PET-OMat-S (machine-learned potential) gives ordered Cd₀.₅Zn₀.₅S₀.₇₅Se₀.₂₅ in P3m1, trigonal (under uniaxial strain of +3.6% in the [11̄00] direction, other dimensions fixed) a ΔE vs. the undeformed cell of 7.575 meV atom⁻¹ and an axial stress under uniaxial loading (tensile positive) of 2.721 GPa.

rigid-ion Morse (force field) gives SnGeSi2O8 in Cmm2 (-2% uniaxial strain along [100]) a ΔE vs. the undeformed cell of 4.841 meV atom⁻¹ and an axial stress under uniaxial loading (tensile positive) of -8.350 GPa.

PET-OMAD-S (machine-learned potential) predicts that ordered Ga₁.₅Al₀.₅O₃ in Cm, monoclinic (applied [100]–[010] shear of +2.25%) has a ΔE vs. the undeformed cell of 1.624 meV atom⁻¹ and a τ of 2.248 GPa.

EAM (force field) predicts that CoFe in Amm2, orthorhombic (ε_[001] = -0.5%, uniaxial) has a ΔE vs. the undeformed cell of 0.163 meV atom⁻¹ and an axial stress under uniaxial loading (tensile positive) of -0.897 GPa.

MACE-MPA-0 (machine-learned potential) predicts that blue gold (AuIn₂) (biaxially strained by +1% in the (001) plane) has a ΔE vs. the undeformed cell of 1.096 meV atom⁻¹ and an average in-plane stress (tensile positive) of 0.700 GPa.

LDA (VWN) predicts that MnCo in P4/mmm, tetragonal (biaxially strained by -1% in the (110) plane) (remark: doubtful: it includes the strain energy of another functional's geometry) has a ΔE vs. the undeformed cell of -2.188 meV atom⁻¹.

PBE predicts that ordered LiTa₀.₅Nb₀.₅O₃ in R3̄, rhombohedral (biaxially strained by -1.5% in the (112̄0) plane) has a ΔE vs. the undeformed cell of 5.425 meV atom⁻¹ and an average in-plane stress (tensile positive) of -5.129 GPa.

PET-OMAD-S+D3(BJ) (machine-learned potential) predicts that InSbNP in P3m1, trigonal (biaxially strained by +2% in the (0001) plane) has a ΔE vs. the undeformed cell of 9.467 meV atom⁻¹ and an average in-plane stress (tensile positive) of 3.547 GPa.